{"formula": "tetragonal TlCu2VS4", "sg": "P-42m", "xc": "HSE06", "theoretical band-gap energy [eV]": 2.05}
{"formula": "Ir2NbAl", "sg": "P63/mmc", "xc": "PBE", "magnetic moment per atom [μB per atom]": 0.00}
{"formula": "orthorhombic KCaZr2F11", "sg": "Immm", "xc": "r2SCAN", "cell volume per atom [Å³/atom]": 15.3}
{"formula": "orthorhombic HoAlO3", "xc": "HSE06", "density [g cm⁻³]": 7.94, "decomposition energy ΔEd (compound minus competing phases) [meV/atom]": 3}
{"formula": "orthorhombic Na3AlAs2", "sg": "Ibam", "xc": "PBE", "cell volume per atom [Å³/atom]": 24.8}
{"formula": "trigonal Tl5Ag9Se6", "sg": "P312", "xc": "PBE", "density [g cm⁻³]": 8.07, "decomposition energy ΔEd (compound minus competing phases) [meV/atom]": 66, "crystal binding energy relative to isolated atoms [eV atom⁻¹]": 2.56, "density of states at the Fermi energy [per eV per atom]": 0.22}
{"formula": "hexagonal EuNbB4", "sg": "P6/mmm", "xc": "r2SCAN", "bulk modulus K [GPa]": 197}
{"formula": "orthorhombic NaO2", "sg": "Pnnm", "xc": "HSE06", "theoretical band-gap energy [eV]": 2.58}